Calculated properties

NH<sub>2</sub> adsorption complex on clean Cu(110), associative (non-dissociative) adsorption at 0.93 nm⁻² | rev-vdW-DF2 | shortest interfacial N-Cu bond, adsorbate N to substrate Cu 1.94 Å